| Formula | Space group | Case | Method | Remark | Computed band-gap energy [eV] | measured |
|---|---|---|---|---|---|---|
| orthorhombic Sb2Se3 | Pnma | - | B3PW91 | - | 1.95 | band gap 1.2 eV (300 K) |
| AgAlO2 | P3m1 | - | DFT-PBEsol | - | 1.26 | AgAlO2 (β, cristobalite type): band gap 2.95 eV |
| NiAlGe | #216 | +2.4% [110] uniaxial strain | HSEsol | - | 0.00 | - |
| Zr5MoN6 | #187 | - | WC | - | 0.00 | - |
| Cs2PdSe2 | #71 | constrained to the Cs2PdS2 lattice | DFT-r2SCAN | - | 1.09 | - |
| Fr2NaGaCl3F3 | Fmm2 | - | r2SCANh | - | 4.99 | - |
| Pd2B | #58 | -3.6% (100) biaxial strain, out-of-plane dimension fixed | DFT-HSE06 | - | 0.00 | - |
| BP | P63/mmc | - | HSE03 | - | 0.00 | BP (F-43m): band gap 2.0 eV (298 K) |
| KLiSe | P4/nmm | - | DFT-PBEsol | - | 2.58 | - |
| SrAg2Ga | #166 | -1.6% [1-100] uniaxial strain | DFT-HSE06 | - | 0.00 | - |
| Sc2RuCu2 | #139 | - | DFT-r2SCAN | - | 0.00 | - |
| Hf2ZnGa | #225 | - | r2SCAN+SOC | - | 0.00 | - |
| Sr2NiCuSb2 | #187 | biaxially strained by -1.2% in the (0001) plane | DFT-HSE06 | - | 0.00 | - |
| C40 TaGe2 | - | pressure: 10 GPa | r2SCAN+SOC | - | 0.00 | TaGe2 (C40, P6222) at ambient pressure: band gap 0 eV (a metal, no gap) |
| Cu2CdSnS2Te2 | #42 | pressure: 2 GPa | v2-sregTM | doubtful: the gap is so narrow that the bands may be crossed or inverted | 0.03 | - |
| BAlPSb | #160 | - | MN15-L | - | 0.89 | - |